Calculations on aluminum monotelluride (AlTe) [P6_3/mmc] with HSE06 + spin-orbit coupling yield a undoped Seebeck coefficient (900 K) of -48 μV/K.
With r2SCAN + spin-orbit coupling, we obtain for Al2BaGe2 [Pnma] (remark: The undoped crystal's own electrons and holes change the coefficient by 10 μV/K or more up to 10²⁰ per cm³ at 300 K, up to 10²⁰ at 600 K and up to 10²⁰ at 900 K, and the second set's often at heavier doping and lower temperature too. Those values, of which some even have their sign reversed, hang on the overlap, and on giving electrons and holes the same relaxation time. r2SCAN can close a real gap. HSE06 gives these bands no gap) a undoped Seebeck coefficient (300 K) of -7 μV/K.
Calculations on BiY3O3 [C2/m] with r2SCAN + spin-orbit coupling (remark: The undoped crystal's own electrons and holes change the coefficient by 10 μV/K or more up to 10¹⁹ per cm³ at 600 K and up to 10¹⁹ at 900 K, and the second set's often at heavier doping and lower temperature too. Those values hang on the gap, and on giving electrons and holes the same relaxation time. r2SCAN usually makes a gap too narrow. HSE06 gives these bands a gap of 0.70 eV) yield a undoped Seebeck coefficient (third, 300 K) of -8 μV/K.
Calculations on Mo3WSe4S4 [P3m1] with r2SCAN + spin-orbit coupling (remark: The undoped crystal's own electrons and holes change the coefficient by 10 μV/K or more up to 10¹⁸ per cm³ at 600 K and up to 10¹⁹ at 900 K, and the second set's often at heavier doping and lower temperature too. Those values hang on the gap, and on giving electrons and holes the same relaxation time. r2SCAN usually makes a gap too narrow. HSE06 gives these bands a gap of 0.90 eV) yield a undoped Seebeck coefficient (c, 300 K) of 1131 μV/K, a undoped Seebeck coefficient (c, 600 K) of 725 μV/K and a undoped Seebeck coefficient (c, 900 K) of 532 μV/K.